Simulation summary

HSE06 hybrid DFT predicts that Cu$_{3}$Mg$_{2}$P(10-10) (P6$_{3}$/mmc) (4.3 Å film) (remark: doubtful: it includes the strain energy of another functional's geometry) has a surface formation energy of 1.0 J m-2. r2SCAN meta-GGA gives the (10-10) surface of Ni5Al (P-62m) (7.4 Å film) an average nearest-neighbour interatomic distance of 2.395 angstrom, a film thickness t from the outermost nuclear positions of 6.044 angstrom and a separation of the closest pair of atoms of 2.382 angstrom. GGA-PBEsol gives a neutral In antisite on the As site (site 1 of 3) in AlAs$_{3}$In$_{5}$Sb$_{3}$ (Pm) (24-atom cell) a maximum atom-resolved spin moment of 0.002 μB. HISS gives In3Al2AsSb4 (C2) a theoretical E$_{g}$ of 1.3 eV. r2SCAN meta-GGA predicts that a neutral missing Zn atom (site 8 of 8) in ordered ZnS$_{0.375}$Se$_{0.5}$Te$_{0.125}$ (Pm) (32-atom cell, from the pure elements) (remark: doubtful) has an energy of formation of 3.2 eV. r2SCAN meta-GGA predicts that NaSrPb3B3N6 (R-3m) has a θ$_{D}$^el of 332.6 K. rMS-RPBEl gives the (010) surface of PtAg (Pmmn) (11.8 Å film) (remark: doubtful: the cells may differ in a second way, such as a distortion that only some of them made, so their differences needn't come from the stated change) a WF of 4.9 eV. AM05 predicts that Mn at the Ni position in MgNi$_{2}$ (Fd-3m) (1 in 16) (remark: doubtful) has a net spin magnetization integrated over the cell of 2.983 μB. r2SCAN meta-GGA predicts that a (11-20) slab of Al$_{2}$MgPt$_{4}$Y (about 9 Å thick (on the ordered crystal's own axes)) has a density of states N(E) averaged over approximately E$_{F}$ ± 0.2 eV of 0.402 states/eV per atom. GGA-PBEsol gives AuIn$_{6}$La$_{6}$NiPt$_{4}$ (P-62m) an atomic volume of 23 Å^3/atom. HSE06 hybrid DFT gives CrNbSi(10-10) (P-62m) (5.7 Å film) (remark: doubtful: it includes the strain energy of another functional's geometry) a surface formation energy of 2.2 J m-2. HSE06 hybrid DFT predicts that Ce at the Ta position in B-O$_{5}$Ta$_{2}$ (1 in 12) (remark: doubtful: a missing or small moment may come from starting with too little spin, or none) has a theoretical widest gap in the density of states around E$_{F}$ of 3.890 eV, a theoretical energy gap between occupied and unoccupied states of 0.000 eV, a net spin magnetization integrated over the cell of 0.000 μB and a maximum atom-resolved spin moment of 0.009 μB. Measurements on undoped O5Ta2 (phase not stated) find a band gap of 4.0 eV.